Computed values

ZrC, slab cut parallel to the (001) plane, thickness ≈ 9 Å by DFT-LDA => DOS within ~0.2 eV of E_F 0.163 states/eV per atom
NaKCl2 (space group Cmcm) by r2SCAN meta-GGA => mass density 1.946 g/cc, average distance from each atom to its closest neighbor 2.815 Å, a-axis length 3.873 Å, b-axis lattice constant 18.81 Å, c lattice constant 6.230 Å, Na–neighbour distance averaged over the 8 closest atoms 3.258 Å [experimental value: Na0.5K0.5Cl (alloy, Fm-3m): density 2.0538 g/cm³ (X-ray density from lattice constant)]
W4S7Se (space group P3m1), substitutional Sb on the Se site (SbSe), 1 of 4 replaced by rev-vdW-DF2 (remark: doubtful) => net μ_spin per cell 0.418 Bohr magnetons, highest spin magnetic moment among all atomic sites 0.052 Bohr magnetons
Na6AsPSe8 (space group P-4) by DFT (PBEsol) => a-axis length 7.251 Å, c lattice constant 7.288 Å